the (001) Al<sub>6</sub>Rh<sub>5</sub>Ru surface (space group #71) (6.3 Å film) was studied in HSE03 (remark: doubtful: it includes the strain energy of another functional's geometry), where its surface energy per unit area equals 2.25 J/m^2.

the (100) GeO<sub>2</sub> surface (space group #62) (9.7 Å film) was studied in HSE06 hybrid DFT, where its surface energy per unit area equals 1.48 J/m^2.

Within DFT (PBEsol), the (001) surface of Ta2WMo8 (space group C2/m) (6.8 Å film) is found to have a surface energy per unit area of 3.62 J/m^2.

The (110) surface of Zr2Pt2GaSb (space group I-42d) (8.8 Å film) was studied in DFT (PBEsol), where its surface energy per unit area equals 1.87 J/m^2.